First-principles data

LuY<sub>3</sub>Mg<sub>2</sub> in No. 123 by MACE-MPA-0 (machine-learned potential) -> elastic constant C44 39.40 GPa, Poisson's ratio (Hill average) 0.269, longitudinal speed of sound in a polycrystal 3.660 km/s, transverse speed of sound in a polycrystal 2.058 km/s, elastic Debye temperature 222.2 K
ZrScN in No. 156 by HSE06 -> elastic constant C44 -6.51 GPa
MgCd<sub>3</sub>S<sub>2</sub>Te<sub>2</sub> in No. 160 by PET-OMAD-S (machine-learned potential) -> elastic constant C44 10.81 GPa, Poisson's ratio (Hill average) 0.364, longitudinal speed of sound in a polycrystal 3.638 km/s, transverse speed of sound in a polycrystal 1.681 km/s, elastic Debye temperature 183.9 K
In<sub>2</sub>Sc<sub>2</sub>O in No. 166 by MACE-MPA-0 (machine-learned potential) -> elastic constant C44 5.32 GPa, Poisson's ratio (Hill average) 0.365, longitudinal speed of sound in a polycrystal 4.226 km/s, transverse speed of sound in a polycrystal 1.949 km/s, elastic Debye temperature 245.0 K